adsorbed BCl3 on Mo(111) / rev-vdW-DF2 / nearest surface Mo distance from adsorbate Cl: 2.50 Å / nearest surface Mo distance from adsorbate B: 2.29 Å / maximum Cl-B bond length within the adsorbate: 1.97 Å